Task: estimate the r²SCAN result for Nb4KO6 [P4/mmm].
Answer: compression modulus 197 GPa

Task: estimate the r²SCAN result for V2Be2SiB [Cmcm].
Answer: compression modulus 212 GPa

Q: What does r2SCAN+rVV10 give for InCuSrS3 [Cmcm]?
A: The compression modulus is 64 GPa.

Task: estimate the r²SCAN result for CdGeN2 [Pna21].
Answer: compression modulus 162 GPa

Q: What does r²SCAN give for Mg2GaB2 [R-3m]?
A: The compression modulus is 95 GPa.

Q: What does r²SCAN give for SnIrEuGe [Cmc2_1]?
A: The compression modulus is 75 GPa.

Task: estimate the r²SCAN result for U2RbSe6 [Immm].
Answer: compression modulus 40 GPa

Q: What does r²SCAN give for ZnCuNd2 [Pm-3m]?
A: The compression modulus is 60 GPa.